Crystal	Case	Functional	Remark	Result
a-SiO2 (4.1 OH/nm²)	reaction C4H11O2Si* + H* → C4H10 + H2O2Si* at a full inhibitor layer of butyltrihydroxysilane (bound by Si(nBu)(OH)3 + H* → SiC4H11O2* + H2O; 2.8 per nm²), 1.45 nm² cell	HSE06-D3(BJ)//r²SCAN+rVV10	r2SCAN+rVV10 missed its lab check on layers' densities and losses; a higher saddle may lie on the way; one patch of a glass that a learned potential made; the slab has a lower form	ΔE‡ 2.65 eV
Si(111):H (1 H per top Si)	etch step (*Si)3Si(NH2) + HCl(g) → (*Si)2SiCl(NH2) + *SiH (HCl breaking the Si-Si back bond), 1.15 nm² cell	HSE06-D3(BJ)//r²SCAN+rVV10 with a CCSD(T) cluster correction	r2SCAN+rVV10 missed its lab check on barriers; a lower path may exist	activation energy from the adsorbed state 1.84 eV; saddle-point energy relative to the separated-reactant asymptote 1.60 eV; Ea (reverse) 1.52 eV